Ga3AlAs4 (P3m1), +1.5% uniaxial strain along [0001] | PBE | cell volume per atom 23.9 Å^3/atom
PbTiO2Te (P4mm) | PBEsol | cell volume per atom 19.1 Å^3/atom
orthorhombic Cr4CoFeO8 (#44) | PBE+U | cell volume per atom 11.0 Å^3/atom
tetragonal SnGe (#119) | r2SCAN | average DOS within approximately ±0.2 eV of the Fermi level 0.404 states/eV per atom | mean magnitude of the group velocity on the Fermi surface 12.87 10⁵ m/s
tetragonal Y2GdO4Cl (#123), external pressure of 3 GPa | PBE | largest on-site spin moment 6.765 μB
monoclinic In3Au2 (#12), external pressure of 0.5 GPa | r2SCAN | cell volume per atom 23.6 Å^3/atom
wurtzite ZnO (P63mc) | CHGNet 0.3.0 (machine-learned potential) | K0 122 GPa; vs lab value: bulk modulus 142.56 GPa (wurtzite, single crystal, 298 K, adiabatic, Hill average, ultrasonic pulse)
rutile-type ZrO2 (P42/mnm), +2.4% biaxial strain in the (100) plane, other dimensions held | PBE | strain energy 20.50 meV atom⁻¹ | average of the two in-plane principal stresses (tension taken as positive) 10.33 GPa
orthorhombic TaLa3O7 (#65), (001)-plane biaxial strain: +1% | PBE | theoretical energy gap 3.51 eV; vs lab value: unstrained TaLa3O7 (orthorhombic weberite, Cmcm): band gap 4.6 eV
B2 ZnAu | PBE+SOC | average DOS within approximately ±0.2 eV of the Fermi level 0.236 states/eV per atom | mean magnitude of the group velocity on the Fermi surface 14.28 10⁵ m/s
TaZrSe4 (P2/m) | r²SCAN+D3(BJ) | formation enthalpy -1.22 eV atom⁻¹
orthorhombic B6N5Sb (#38) | LDA | average DOS within approximately ±0.4 eV of the Fermi level 0.129 states/eV per atom